Calculated properties

Compound  System  Functional  Remark  Result
a single Ir adatom on monolayer MoSe2  -  PBEsol  the same calculation in r2SCAN+rVV10 missed its lab check on barriers  surface migration energy by the hopping mechanism, easiest direction 1.254 eV
monoclinic Ga2O3  complex formed by an oxygen vacancy and a substitutional carbon impurity at the oxygen site (VO–CO), O sites with 3 Ga ligands, mean bond length 1.91 Å, and 4 Ga ligands, mean bond length 2.01 Å, net spin moment 1 μB when the charge is +1 and 0 μB when it is 0, metastable geometry at charge 0  HISS  one charge is never the lowest (negative U); such values missed their lab check  vertical excitation energy from the defect level to the CBM, initial charge state 0 2.17 eV
interstitial O near the a-Al2O3/a-InGaZnO4 interface  2.3 Å into the amorphous Al2O3 from interface 1, bonded to 1 Al + 1 In + 1 O at charge +1, bonded to 2 Al + 1 In at charge -2, Fermi level at the VBM of amorphous InGaZnO4, against O2 molecules  r2SCAN  one site in one model; includes a wider rearrangement of the stack; the defect moves or rebonds away from this site; not converged with the cell's size; its depth differs with its charge; not checked against measurements  formation energy of the -2 charge state 2.23 eV
zinc-blende GaP  complex formed by a gallium vacancy and a substitutional tellurium impurity at the phosphorus site (VGa–TeP), S = 3/2 center, net charge +1, symmetry ~C3v  r²SCAN on HSE06 geometries  such values missed their lab check; the ground state is unsure; not corrected for spin contamination  spin-spin contribution to the zero-field splitting D 384 MHz; magnitude of the zero-field splitting parameter E (spin-spin contribution only) 0.00 MHz